DFT results

1. Lu2Ta2O7 (Fd-3m): DFT-r2SCAN bulk modulus 221 GPa
2. tetragonal BaNiAgP (P4/nmm, #129): DFT-r2SCAN bulk modulus 53 GPa